Computed values

| Crystal | Space group | Functional | Result |
|---|---|---|---|
| Rb2SnSbH | No. 11 | r2SCAN+rVV10 | electron mass (along b) 0.092 m_e; electron mass (at 13° from c) 0.33 m_e; electron mass (at 13° from the normal to the bc plane) 1.9 m_e |
| Rb3Ga2F9 | P63/mmc | DFT-r2SCAN | electron mass (in the ab plane) 0.62 m_e; electron mass (along c) 0.57 m_e |
| NaCeSe4 | No. 125 | r2SCAN+rVV10 | electron mass (in the ab plane) 0.59 m_e; electron mass (along c) 23 m_e |
| C3H11IN2 | No. 14 | r2SCAN+rVV10 | electron mass (along b) 1.4 m_e; electron mass (at 2° from a) 1.5 m_e; electron mass (at 2° from the normal to the ab plane) 19 m_e |
| YPaN2Se | No. 107 | DFT-r2SCAN | electron mass (in the ab plane) 1.5 m_e; electron mass (along c) 2.5 m_e |
| Ba2Si3O8 | P21/c | DFT-r2SCAN | electron mass (at 17° from c) 0.44 m_e; electron mass (at 17° from the normal to the bc plane) 0.49 m_e; electron mass (along b) 0.53 m_e |
| C12H7FeNO3S3 | No. 4 | r2SCAN+rVV10 | electron mass (normal to the ab plane) 2.0 m_e; electron mass (along a) 3.6 m_e; electron mass (along b) 4.0 m_e |
| Ca2BiMnO6 | No. 11 | r2SCAN+U | electron mass (along b) 0.56 m_e; electron mass (at 2° from the normal to the ab plane) 3.1 m_e; electron mass (at 2° from a) 13 m_e |